Calculated properties

tetragonal MgZnO2 (P4/mmm, tetragonal) (under uniaxial strain of -1.5% in the [110] direction) was studied in r2SCAN meta-GGA, where its average transverse strain equals 0.486 %. trigonal InAl2N3 (P-3m1, trigonal) (under uniaxial strain of +2% in the [1-100] direction) was studied in r2SCAN meta-GGA, where its average transverse strain equals -0.424 %. rhombohedral GaAlPAs (R3m, rhombohedral) (under uniaxial strain of -1% in the [0001] direction) was studied in r2SCAN meta-GGA, where its average transverse strain equals 0.195 %. Within r2SCAN meta-GGA, AgCNS (R3m) (+1.5% uniaxial strain along [1-100]) is found to have an average transverse strain of -0.624 %. Within r2SCAN meta-GGA, orthorhombic tantalum pentoxide (Ta2O5) (Pmmn, orthorhombic) (under uniaxial strain of +2% in the [001] direction) is found to have an average transverse strain of -0.378 %. CuAu-type InGaAs2 (under uniaxial strain of +3% in the [001] direction) was studied in r2SCAN meta-GGA, where its average transverse strain equals -0.950 %. Ga6Se5S (P3m1) (+1.6% uniaxial strain along [1-100]) was studied in r²SCAN+D3(BJ), where its average transverse strain equals -0.384 %. hexagonal TiSi2C3 (P63mc, hexagonal) (under uniaxial strain of +3% in the [0001] direction) was studied in r2SCAN meta-GGA, where its average transverse strain equals -0.441 %.